Calculated properties

1. rhombohedral Cd2Pb3S3Te2 (R3m): PBEsol mean atomic volume 26 A^3/atom